At the PET-OMat-S (machine-learned potential) level, zinc-blende CdTe shows a B0 of 34 GPa. In experiments on it, the bulk modulus is 42.4 GPa (cubic, 298 K). At the PET-MAD-S 1.6 (machine-learned potential) level, TiNbCN (I-4m2) shows a B0 of 253 GPa. At the DFT-LDA level, diamond cubic Si (Fd-3m, No. 227) shows a B0 of 93 GPa. In experiments on Si (Fd-3m), the bulk modulus is 99 GPa (experimental reference value). According to SevenNet-l3i5 (machine-learned potential), TiV3O8 (P2/m, No. 10) has a B0 of 225 GPa.